We ran DFT-r2SCAN on a (101)-cut slab of CuTa (about 10 Å thick ({221} on the underlying cubic axes), with Ag for the outermost Cu) and found that its E_vac − EF is 4.50 eV.
We ran DFT-HSE06 on a (001)-oriented surface of monoclinic In3Pt2Y2 [C2/m] (6.8 Å film) and found that its E_vac − EF is 4.06 eV.
We ran mTASK on a (11-20)-cut slab of Sc2SiS (about 7 Å thick ({110} on the underlying cubic axes), with Y for the outermost Sc) and found that its E_vac − EF is 2.99 eV.
We ran DFT-r2SCAN on the (010) surface of Ba6O5F [C2/m] (11.6 Å film) and found that its E_vac − EF is 2.55 eV.